Calculated properties

We ran MACE-MPA-0 (machine-learned potential) on Sn$_6$CuAu$_5$ (space group P$\bar{3}$1m) and found that its lowest zone-center optical phonon frequency (negative if imaginary) is 36.15 cm-1. When Hf2NbC3 (space group P-3m1) is calculated with SevenNet-l3i5 (machine-learned potential), the lowest zone-center optical phonon frequency (negative if imaginary) is 103.0 cm-1. When SrNiAl2 (space group R-3m) is calculated with MACE-MPA-0 (machine-learned potential), the lowest zone-center optical phonon frequency (negative if imaginary) is 89.33 cm-1. When ZrGeSSe$_3$ (space group Cmc2$_1$) is calculated with PET-OMat-S+D3(BJ) (machine-learned potential), the lowest zone-center optical phonon frequency (negative if imaginary) is 41.03 cm-1. When Sn$_2$InPd$_8$ (space group Immm) is calculated with PET-OMat-S (machine-learned potential), the lowest zone-center optical phonon frequency (negative if imaginary) is 54.52 cm-1. We ran PET-MAD-S 1.6 (machine-learned potential) on RuNb$_4$Ta$_5$ (space group P4/mmm) and found that its lowest zone-center optical phonon frequency (negative if imaginary) is 37.74 cm-1. We ran PBEsol on LaAu3Al3 (space group Pmmn) and found that its lowest zone-center optical phonon frequency (negative if imaginary) is 44.26 cm-1. We ran MACE-MPA-0 (machine-learned potential) on Cu$_3$Ni$_4$ (space group I4/mmm) and found that its lowest zone-center optical phonon frequency (negative if imaginary) is 80.67 cm-1. We ran PET-MAD-S 1.6 (machine-learned potential) on Zr$_2$ScMg (space group P4mm) and found that its lowest zone-center optical phonon frequency (negative if imaginary) is 106.8 cm-1. When NiCuLaGe$_2$ (space group P4/nmm) is calculated with MACE-MPA-0 (machine-learned potential), the lowest zone-center optical phonon frequency (negative if imaginary) is 61.99 cm-1. We ran PBEsol on TaLuO$_4$ (space group C2/m) and found that its lowest zone-center optical phonon frequency (negative if imaginary) is 53.52 cm-1. We ran PBEsol on Pd3Au3Ga2 (space group P-62m) and found that its lowest zone-center optical phonon frequency (negative if imaginary) is 46.62 cm-1.